Simulation summary

Formula, Symmetry, Case, Method, Remark, Surface energy γ [J m⁻²]
Ca₂Al₂O₅ (C2A), "Ima2, No. 46", (211) facet, r²SCAN, -, 1.60
ZnSrF₄, "I4₁/a, No. 88", (112) facet, r²SCAN, -, 0.57
ZnRuNi₆, "P4/mmm, No. 123", (111) facet, r²SCAN, -, 2.29
Cu₂Pt₂Sr₅Sb₄Cl₂, "R3̄m, No. 166", (0001) facet, r²SCAN+rVV10, -, 0.17
Ta₂Mn₂Cu₃O₁₂, "Pn3̄, No. 201", (110) facet, r²SCAN+U, may be polar, 1.46
AlNaSe₂, "Cc, No. 9", (001) facet, r²SCAN, -, 0.27
Tl₄SeCl₂, "I4̄2d, No. 122", (110) facet, r²SCAN+rVV10, -, 0.33
pyrochlore Ta₂Sn₂O₇, -, (331) facet, r²SCAN+rVV10, perhaps lowered by a distortion, 0.72
Au5Bi2Sb4, C2/c, (112) surface, r²SCAN+D4, -, 0.62
Ga₆CoBa, "P4/mmm, No. 123", "(113) facet, non-spin-polarized", PBEsol, -, 0.98
BiAl₈Zn₈As₇S₈, "Cm, No. 8", (103̄) facet, r²SCAN, -, 0.64
Ca₂₃HgSb₈B₈O₂₄, "P6̄m2, No. 187", (101̄2) facet, r²SCAN, may be polar, 0.99
Bi₆Pb₃Ca₃Te₁₆, "C2/m, No. 12", (001) facet, r²SCAN+rVV10, -, 0.21
MoTa₃S₆, "P6₃/mcm, No. 193", (0001) facet, r²SCAN+rVV10, -, 1.15
Ca4SnSe4S, C2/m, (31-2) surface, r²SCAN, -, 0.39
Ag₂Cu₂Nb₃, "Fmmm, No. 69", (001) facet, r²SCAN, -, 0.81
Ru3GeSi2, Pmma, (001) surface, r²SCAN, -, 0.91
Ta₂NaN₃, "P6₃/mmc, No. 194", (0001) facet, r²SCAN, -, 1.20
Ta₈Sc₇N₁₆, "P3̄m1, No. 164", (011̄1) facet, r²SCAN, -, 2.26
NbCsTe₂, "P6₃/mmc, No. 194", (101̄2) facet, r²SCAN, -, 0.21
MgBiTe, "R3̄m, No. 166", (101̄7) facet, r²SCAN, perhaps lowered by a distortion, 0.38
LaWN3, R3c, (10-10) surface, r²SCAN, -, 1.49
Bi₂Te₃ (dibismuth tritelluride), "P3̄m1, No. 164", (0001) facet, r²SCAN+D4, -, 0.11
2H-CuInO2, P63/mmc, (20-21) surface, r²SCAN, may be polar, 1.11